Computed values

According to LDA, BAl2N3 in Cmc2_1 has a formation enthalpy of -1.5 eV atom⁻¹.
According to HSE06, Pt9Cd2In in P-3m1 has a formation enthalpy of -0.4 eV atom⁻¹.
At the SCAN+rVV10 level, Nb3CrC4 in Pm-3m shows a formation enthalpy of -0.5 eV atom⁻¹.
According to optB86b-vdW, W2Ru3Ag3 in Amm2 has a formation enthalpy of 0.4 eV atom⁻¹.